{"compound": "initially bare α-Al2O3(0001), after replacing 2.9 O per nm² by S", "system": "1.37 nm² cell", "method": "r²SCAN+rVV10", "remark": "a rebuilt layer, which a real surface needn't reach", "mean atoms-in-molecules (AIM) charge by Bader partitioning for added S with Al coordination number 2 [e]": -1.55, "average S–Al distance for added S with 2 bonded Al neighbours [angstrom]": 2.198}
{"compound": "hexagonal La2O3(0001) surface, bare to begin with, after 7.5 O per nm² were each replaced by 2 F", "system": "1.20 nm² cell", "method": "r²SCAN+rVV10", "remark": "a rebuilt layer, which a real surface needn't reach", "average Bader charge of added F bonded to 4 La, at least one of which lies more than 0.6 Å above it [e]": -0.83, "average d(F–La) (added F bound to 4 La, one or more of which sit over 0.6 Å above it) [angstrom]": 2.484}
{"compound": "bare NbN(100) following hydrogen adsorption, 20.6 × 10¹⁴ cm⁻² H added", "system": "0.78 nm² cell", "method": "r²SCAN+rVV10", "remark": "a rebuilt layer, which a real surface needn't reach", "mean atoms-in-molecules (AIM) charge by Bader partitioning for added H with N coordination number 1 [e]": 0.40, "average H–N distance for added H with 1 bonded N neighbours [angstrom]": 1.020}
{"compound": "Cl-terminated Ge(100)-(2×1) (one Cl on each dimer atom) after adsorption of 3.1 O per nm²", "system": "1.28 nm² cell", "method": "r²SCAN+rVV10", "remark": "a rebuilt layer, which a real surface needn't reach", "mean atoms-in-molecules (AIM) charge by Bader partitioning for added O with Ge coordination number 2 [e]": -1.26, "average O–Ge distance for added O with 2 bonded Ge neighbours [angstrom]": 1.776}
{"compound": "4H polytype SiC(11-20), adsorbed S coverage 14.9 nm⁻² on the initially clean surface", "system": "1.07 nm² cell", "method": "r²SCAN+rVV10", "remark": "a rebuilt layer, which a real surface needn't reach", "average Bader charge on added S atoms bonded to 1 C and 1 Si [e]": -0.51, "average S–Si bond distance of added S atoms bonded to 1 C and 1 Si [angstrom]": 2.172, "mean S–C interatomic distance for added S bonded to 1 C and 1 Si [angstrom]": 1.771}